Simulation summary

According to r2SCAN, CaMg2(PO4)2 (P-3) has a volumetric mass density of 2.66 g/cm3, a ΔE vs. competing phases of 26 meV per atom and an E_coh of 5.62 eV/atom.